DFT results

According to PBE0-D3(BJ), the gas-phase reaction TaF2(OH)3 → TaF2(OH)2 + OH has a Ta-O distance to the leaving ligand in the reactant of 1.889 Å, a total Wiberg-Mayer bond order to the leaving ligand of 0.99, a relaxed force constant of the bond that breaks of 383 N/m, a Bader charge on the leaving ligand in the reactant of -0.58 e and an electronic dissociation energy to unrelaxed fragments of 538 kJ/mol.